First-principles data

ordered Zn0.75Cd0.25O in P-43m; AM05 (remark: doubtful: it includes the strain energy of another functional's geometry); alloy formation enthalpy from the F-43m parent compounds ZnO and CdO: 23.29 meV/atom
ordered Zn0.5Cd0.5O in P-4m2; RPA@r²SCAN; alloy formation enthalpy from the F-43m parent compounds ZnO and CdO: 28.17 meV/atom